{"formula": "an O vacancy near the interface of amorphous SiO2 on amorphous InGaZnO4", "case": "2.2 Å into the amorphous InGaZnO4 from interface 1, total charge 0, reaction: the O vacancy + H2 → 2 H on its cations", "xc": "RPBE + transition-state theory with a kT/h prefactor", "remark": "one path at one site in one model; may include a change elsewhere in the stack; not checked against measurements", "log10 of the zero-point-corrected forward rate per second (at 125 °C)": 5.5, "log10 of the zero-point-corrected forward rate per second (at 400 °C)": 8.7, "log10 of the zero-point-corrected reverse rate per second (at 125 °C)": 5.9, "log10 of the zero-point-corrected reverse rate per second (at 400 °C)": 9.0}
{"formula": "Si•(Si₂O) dangling bond near the SiO2/Si0.75Ge0.25(001) interface with the Si0.75Ge0.25 held to the Si in-plane lattice", "case": "0.7 Å into the Si0.75Ge0.25 from interface 2, total charge 0, reaction: Si• + H2 → Si-H + H", "xc": "r2SCAN+rVV10 + transition-state theory with a kT/h prefactor", "remark": "one path at one site in one model; the released atom ends up bonded, not free; the same calculation in HSE06 missed its lab check", "log10 of the zero-point-corrected forward rate per second (at 125 °C)": 9.1, "log10 of the zero-point-corrected forward rate per second (at 400 °C)": 10.9, "log10 of the zero-point-corrected reverse rate per second (at 125 °C)": 8.7, "log10 of the zero-point-corrected reverse rate per second (at 400 °C)": 10.7}